Computed values

formula, symmetry, system, method, remark, result, experiment
D022 TiAl3, I4/mmm, "Ru substituting for Al (site 2 of 2), 1 in 27", optPBE-vdW, doubtful: it includes the strain energy of another functional's geometry, substitutional energy 0.3 eV, -
TiTa2W4, C2/m, -, EAM (force field), -, V/N 17 A^3/atom, -
Mg₄Ag₃Sn, R3̄m, "neutral Sn vacancy (V_Sn), calculated in a cell of 32 atoms", r2SCAN, -, mean outward displacement of first-shell atoms from the defect site -0.108 Å; largest displacement of a host atom 0.221 Å, -
Ir2Co5, C2/m, -, MACE-MPA-0 (machine-learned potential), -, enthalpy of formation 0.0 eV/atom, -
Cu2HgSnTe4, I-42m, "Ge substituting for Hg, 1 in 4", rev-vdW-DF2, doubtful: it includes the strain energy of another functional's geometry, substitutional energy 0.6 eV, -
NiPt, P3m1, "(11-20) surface, 8.0 Å film", r2SCAN, -, calculated energy band gap 0.0 eV, "bulk Pt0.5Ni0.5 (alloy, disordered fcc, Fm-3m): band gap = 0 eV (a metal, no gap)"
SrCu7O12, Im-3, "C substituting for O, 1 in 24", r2SCAN, -, density of states within about 0.4 eV of the Fermi energy 0.451 states/eV per atom, -
CaBiO₂I, Cmcm, "(110) face, 10.5 Å thick layer", r2SCAN, -, surface energy γ 0.6 J/m^2, -
RhNi₄Cu₄, I4/mmm, -, WC, doubtful: it includes the strain energy of another functional's geometry, enthalpy of formation 0.1 eV/atom, -
CoPt₃Se₈, R3̄m, -, HISS, -, density of states within about 0.4 eV of the Fermi energy 0.251 states/eV per atom, -
Ga₂AsSb, Pmn2₁, "Ge-on-Ga substitution (Ge_Ga) (site 3 of 4), 1 out of 16", PBEsol, doubtful, substitutional energy 1.0 eV, -
CaZnSn, Pnma, "(001) face, 7.9 Å thick layer", AM05, doubtful: it includes the strain energy of another functional's geometry, surface energy γ 1.0 J/m^2, -